Computed values

Crystal & Case & Method & Remark & Transition-state energy relative to the gas-phase reactant [eV] \\
\hline
N2H4* → NH2NH* + H* on Ru(0001) at a MeCp precoverage of 1.9 nm⁻² & 1.59 nm² surface supercell & rev-vdW-DF2 & this method missed its lab check on clean surfaces' barriers; any barrier to entering the layer is left out & -0.48 \\
MoOCl4* → MoCl4* + O* on Mo(110) already carrying 5.3 × 10¹⁴ H adatoms/cm² & 1.12 nm² surface supercell & optB88-vdW//rev-vdW-DF2 & the same calculation in rev-vdW-DF2 missed its lab check on clean surfaces' barriers; the saddle has no imaginary mode on a rigid slab; any barrier to entering the layer is left out; the top lies below the separated reactants or products & -5.79 \\
reaction Ir(EtCp)(chd)* → Ir(cyclo[C(CHCH3)CHCHCHCH])(chd)* + H* on Ir(111) precovered with 3.7 NH per nm² & 1.61 nm² cell, chd: 1,3-cyclohexadiene & r2SCAN+rVV10//rev-vdW-DF2 & the same calculation in rev-vdW-DF2 missed its lab check on clean surfaces' barriers; the layer has a lower arrangement that the search missed; the search may have missed a lower arrangement of the layer; any barrier to entering the layer is left out & -0.12 \\